Simulation summary

Calculations on the reaction RuCp2* → Ru(cyclo[CCHCHCHCH])(Cp)* + H* on Ru(0001) precovered with 1.9 (Cp) per nm² (1.59 nm² surface supercell) with harmonic transition-state theory on RPBE//rev-vdW-DF2 (remark: may be too fast, as any rise to the separated fragments isn't counted; the reactant is unbound in this method, so this means little) yield a log10(kf/s⁻¹) at 200 °C of 5.1, a log10(kf/s⁻¹) at 300 °C of 6.4 and a log10(kf/s⁻¹) at 400 °C of 7.4. With harmonic transition-state theory on optB88-vdW//rev-vdW-DF2, we obtain for N₂H₄(ad) → 2 NH₂(ad) on Mo(110) (CH₂CHCH₂ precoverage: 2.7 nm⁻²) (1.12 nm² surface supercell) (remark: the same calculation in rev-vdW-DF2 missed its lab check on clean surfaces' barriers) a log10(kf/s⁻¹) at 200 °C of 12.8, a log10(kf/s⁻¹) at 300 °C of 12.9, a log10(kf/s⁻¹) at 400 °C of 13.0 and a log10 of the reverse rate constant in s⁻¹ at 300 °C, per site at unit coverages of -14.4.